Computed values

We ran HSE06 on Nb₃MoW in Cmcm, no. 63 and found that its average DOS within approximately ±0.4 eV of the Fermi level is 0.733 states/eV per atom and its Nb₃Mo₂–Nb₃W₂ mixing energy (I4/mmm endmembers as reference) is 2.321 meV per atom.

We ran PET-MAD-S 1.6 (machine-learned potential) on TaV₃In₂C₂ in P3m1, no. 156 and found that its softest optical mode frequency at q = 0 (negative if unstable) is 64.45 1/cm.

When TlInS2 in R3m is calculated with LDA, the hole effective mass (harmonic mean over directions) is 0.335 mₑ.

We ran r²SCAN on Hg5Se4Te in R3m (+2.4% uniaxial strain along [0001], other dimensions held) and found that its average nearest-neighbour interatomic distance is 2.713 angstrom, its shortest center-to-vertex distance in the Se coordination polyhedron is 2.679 angstrom and its largest Se–ligand distance in the first coordination shell is 2.719 angstrom.

When BeZnTe₂ in P3m1, no. 156 ((0001)-plane biaxial strain: -2.25%) is calculated with PBEsol, the mean atomic volume is 24.1 Å^3/atom.

We ran HSE06 on TaVCN in P3̄m1, no. 164 and found that its C33 is 709.1 GPa, its C44 is 225.6 GPa, its Poisson's ratio (Voigt–Reuss–Hill average) is 0.226, its polycrystalline longitudinal sound velocity is 7.564 km s⁻¹, its isotropic aggregate VS is 4.503 km s⁻¹ and its θD from elastic constants is 689.1 K.

We ran vdW-DF3-opt1 on PdNiSn₄ in P4/mmm, no. 123 (pressure: 2 GPa) and found that its average DOS within approximately ±0.2 eV of the Fermi level is 0.436 states/eV per atom.

We ran r2SCAN-L on CaAu2Ge2 in I4/mmm and found that its average DOS within approximately ±0.2 eV of the Fermi level is 0.305 states/eV per atom.

When In₃Au₄Sn in Im3̄m, no. 229 is calculated with HSE06 (remark: doubtful: it includes the strain energy of another functional's geometry), the E_form is -0.05 eV atom⁻¹.

We ran PET-OMat-S (machine-learned potential) on Hf₃Pb in Pm3̄m, no. 221 (remark: without LO-TO splitting) and found that its highest Γ-point phonon frequency is 129 1/cm.

We ran HSE06 on SrCaCuGa in Amm2, no. 38 and found that its theoretical energy band gap is 0.00 eV.

When delafossite AgAlO₂ in R3̄m, no. 166 is calculated with PBEsol on HSE06 bands with spin–orbit coupling, the orientation-averaged electron mobility at 300 K is 103.0 cm²/Vs, the electron mobility in the ab plane at 300 K is 61.62 cm²/Vs, the electron mobility parallel to c at 300 K is 185.8 cm²/Vs, the μn (∥ strain plane, avg., 300 K) is 61.62 cm²/Vs and the out-of-plane component of the electron mobility μn under in-plane strain (300 K) is 185.8 cm²/Vs.